24R-SiC, +3.6% shear deformation between [0001] and [1-100]
functional: LDA
electron effective mass: 0.46 electron masses
experiment: unstrained SiC (alpha, wurtzite, P63mc): electron mass = 0.6 m_e (300 K)

MoSeTe [#187]
functional: rev-vdW-DF2
electron effective mass: 0.70 electron masses

Sn3S5Se [#156]
functional: PBE+D3(BJ)
electron effective mass: 0.37 electron masses

Hg2ZnS3 [#5]
functional: PBE+D3
electron effective mass: 0.45 electron masses

BaSrHf2O6 [#25], +3% equibiaxial strain in (100), other strain components zero
functional: PBE+rVV10L
electron effective mass: 0.86 electron masses

fresnoite (Ba2TiSi2O8)
functional: r²SCAN
remark: doubtful
electron effective mass: 3.29 electron masses

LaB3O6 [C2]
functional: LAK
electron effective mass: 0.84 electron masses

Na2PdC2 [#164], +2.4% equibiaxial strain in (0001), other strain components zero
functional: GLLB-SC
electron effective mass: 0.32 electron masses

ordered Ga1.5Al0.5O3 [#8]
functional: GGA-PBE
electron effective mass: 0.26 electron masses

Mg2SnGeO6 [#146]
functional: LDA
electron effective mass: 0.33 electron masses

Na2NbSbO6 [#148]
functional: AM05
electron effective mass: 0.45 electron masses

tetragonal BiOBr [P4/nmm], +1.6% biaxial strain in the (001) plane
functional: r²SCAN
electron effective mass: 0.38 electron masses

Cd5Zn5S2Te8 [Cm], +2% biaxial strain in the (100) plane, other dimensions held
functional: GGA-PBEsol
remark: doubtful: the gap is so narrow that the bands may be inverted
electron effective mass: 0.07 electron masses

ordered Mo0.5W0.5Te2 [#187]
functional: rev-vdW-DF2
electron effective mass: 0.46 electron masses

TiSn4S8Se2 [#156]
functional: WC
remark: doubtful: the gap is so narrow that the bands may be inverted
electron effective mass: 0.44 electron masses

GaAl2N3 [#156]
functional: PBE+D3
electron effective mass: 0.25 electron masses

ordered Cd0.5Mg0.5Te [#156]
functional: revPBE
electron effective mass: 0.12 electron masses

Pb3ZrTi2O9 [#6], -0.8% biaxial strain parallel to (010)
functional: GGA-PBE
remark: doubtful
electron effective mass: 1.16 electron masses

ordered W0.5Mo0.5S2 [#6], +1.5% biaxial strain parallel to (001)
functional: GFN1-xTB (tight binding)
remark: doubtful
electron effective mass: 0.70 electron masses

AgAuBr2 [#156], fixed AgAuI2 cell
functional: PBE+D3(BJ)
electron effective mass: 0.34 electron masses

HgCd4S4Se [I-4m2]
functional: LDA
electron effective mass: 0.06 electron masses

CSi5N8 [#82], uniaxially strained by -0.5% along [001]
functional: GGA-PBEsol
electron effective mass: 0.55 electron masses

Zr8O13 [R-3]
functional: AM05
remark: doubtful
electron effective mass: 0.74 electron masses

MgGe2ZrO5 [P3m1], +1.5% biaxial strain in the (0001) plane, other dimensions held
functional: r²SCAN
remark: doubtful
electron effective mass: 0.77 electron masses

Zn7S6Se [#160]
functional: GGA-PBE
electron effective mass: 0.16 electron masses

TiSi3C4 [#156]
functional: GGA-PBEsol
electron effective mass: 0.44 electron masses

CdZn5O6 [#25], +2.4% biaxial strain parallel to (001)
functional: GGA-PBE
remark: doubtful: the gap is so narrow that the bands may be inverted
electron effective mass: 0.08 electron masses

CuBS2 [#160]
functional: GGA-PBE
remark: doubtful: the gap is so narrow that the bands may be inverted
electron effective mass: 0.30 electron masses

AgSbSn2O6 [#146]
functional: GGA-PBE
electron effective mass: 0.40 electron masses

YTlO3 [R32]
functional: AM05
electron effective mass: 0.27 electron masses

Sc2S2Se [#164]
functional: AM05
remark: doubtful
electron effective mass: 1.30 electron masses

Y2InGaS6 [P-6m2]
functional: mBJ
electron effective mass: 0.28 electron masses